Calculated properties

| Crystal | Symmetry | Case | Method | Remark | Defect formation energy [eV] |
|---|---|---|---|---|---|
| ordered Mg1.5Zn0.5SnO3 | Pm | neutral Sn-site vacancy (site 1 of 2), pure-element reservoirs, 24-atom supercell | SCAN | doubtful: it includes the strain energy of another functional's geometry | 1.61 |
| Al4 Cu1 Ir2 | R-3m | neutral Cu-site vacancy, pure-element reservoirs, 49-atom supercell | optB88-vdW | doubtful: it includes the strain energy of another functional's geometry | 0.26 |
| ordered Mg0.375Cd0.625S0.75Se0.25 | Cm | neutral S-site vacancy (site 3 of 6), pure-element reservoirs, 32-atom supercell | HSE | doubtful: it includes the strain energy of another functional's geometry | 3.10 |
| Ga3 In4 Sb7 | R3 | neutral Sb-site vacancy (site 1 of 3), pure-element reservoirs, 28-atom supercell | r²SCAN+D3(BJ) | - | 2.77 |
| Pd6 Sb2 Sn1 | P-62m | neutral Pd-site vacancy (12-fold site), pure-element reservoirs, 27-atom supercell | HSE | doubtful: it includes the strain energy of another functional's geometry | 1.30 |
| Bi1 Ca8 Sb5 | I-4 | neutral Bi antisite on the Ca site (site 2 of 2), pure-element reservoirs, 28-atom supercell | GGA-PBEsol | - | 1.62 |
| CaPd2In7 | I4/mmm | neutral In vacancy (5-fold site), 30-atom cell, from the pure elements | r²SCAN | - | 1.27 |
| Ga9 Y1 Zr2 | P4/mmm | neutral Ga-site vacancy (site 3 of 4), pure-element reservoirs, 24-atom supercell | GGA-PBEsol | - | 0.93 |
| ordered Hg0.125Zn0.875Se0.125Te0.875 | Pm | neutral Se antisite on the Te site (site 7 of 7), pure-element reservoirs, 32-atom supercell | PET-OMat-S (machine-learned potential) | - | -0.23 |
| As1 Au1 S4 | P-1 | neutral S-site vacancy (site 2 of 4), pure-element reservoirs, 36-atom supercell | DFT-LDA | doubtful: it includes the strain energy of another functional's geometry | 1.09 |
| Ba2 Ir1 O6 Sc1 | Fm-3m | neutral Sc self-interstitial, pure-element reservoirs, 30-atom supercell | GGA-PBEsol | - | -1.52 |
| NpSbTe | P4/nmm | neutral Np vacancy, 24-atom cell, from the pure elements | r²SCAN | doubtful: it includes the strain energy of another functional's geometry | 3.96 |
| In1 Mg7 | C2/m | neutral In-site vacancy, In-rich environment, 32 atoms per supercell | GGA-PBEsol | - | 1.39 |
| Br6 In1 Sn1 Y1 | P312 | neutral Sn self-interstitial, pure-element reservoirs, 27-atom supercell | GGA-PBEsol | - | 1.56 |
| Co6 Pt1 Rh1 | P4/mmm | neutral Rh-site vacancy, pure-element reservoirs, 32-atom supercell | GGA-PBEsol | - | 2.10 |
| Pt1 Si2 Ti2 | P4/mbm | neutral interstitial B atom, pure-element reservoirs, 30-atom supercell | r²SCAN | - | 1.02 |
| C8 Si7 Ti1 | Cm | neutral Si-site vacancy (site 2 of 7), pure-element reservoirs, 32-atom supercell | PET-OMat-S+D3(BJ) (machine-learned potential) | doubtful: the cell, or its vacuum, may be too small for this result | 5.68 |
| Pd5AuCu2 | I4/mmm | neutral Au vacancy, 32-atom cell, from the pure elements | PET-OMat-S (machine-learned potential) | - | 1.39 |
| Co3 Cu3 Pt2 | Pmmm | neutral Co antisite on the Cu site (next to 4 Co, 4 Cu and 4 Pt), pure-element reservoirs, 32-atom supercell | PET-OMat-S (machine-learned potential) | - | -0.01 |
| Mg2SiO4 | I-42d | neutral O vacancy, 56-atom cell, from the pure elements | r²SCAN | - | 6.43 |
| Hg1 S1 Se2 Zn2 | P3m1 | neutral Hg antisite on the Zn site (next to 3 S and 1 Se), pure-element reservoirs, 24-atom supercell | r²SCAN+SOC | - | 1.17 |
| Au2 Sb2 Sn1 | R-3m | neutral Sn-site vacancy, pure-element reservoirs, 35-atom supercell | PET-OMat-S (machine-learned potential) | - | 1.07 |
| N4 Ta1 Zr4 | I4/m | neutral Zr-site vacancy, pure-element reservoirs, 36-atom supercell | optPBE-vdW | doubtful: it includes the strain energy of another functional's geometry | 3.47 |
| ordered Hf0.6Zr0.4S1.2Te0.8 | P1 | neutral S-site vacancy (site 4 of 6), pure-element reservoirs, 30-atom supercell | HSE06+D3(BJ) | doubtful: it includes the strain energy of another functional's geometry | 4.52 |